First-principles data

Within binary-encounter-Bethe (BEB) theory on G0W0 levels//ωB97X-D3(BJ), gaseous SbH2(SiH3) (name: dihydrido(silyl)antimony) (remark: not checked against measurements) is found to have an electron-impact total ionization cross section (TICS) at 70 eV of 10.5 Å², an electron-impact total ionization cross section (TICS) at 100 eV of 9.55 Å², an electron-impact total ionization cross section (TICS) at 200 eV of 6.85 Å², an electron-impact total ionization cross section (TICS) at 500 eV of 3.71 Å² and an electron-impact total ionization cross section (TICS) at 1000 eV of 2.18 Å².
gaseous Co(NH2)2 (name: diamidocobalt) was studied in binary-encounter-Bethe (BEB) theory on G0W0 levels//ωB97X-D3(BJ) (remark: not checked against measurements), where its electron-impact total ionization cross section (TICS) at 70 eV equals 9.95 Å², its electron-impact total ionization cross section (TICS) at 100 eV equals 9.96 Å², its electron-impact total ionization cross section (TICS) at 200 eV equals 8.48 Å², its electron-impact total ionization cross section (TICS) at 500 eV equals 5.40 Å² and its electron-impact total ionization cross section (TICS) at 1000 eV equals 3.41 Å².